Computed values

HSE06 run on RbSbTe2 (space group R-3m, #166) finished: calculated smallest valence-to-conduction band separation at the same k-point = 1.64 eV
HSE06 run on LuThTaO6 (space group P-6) finished: calculated E_gap = 3.50 eV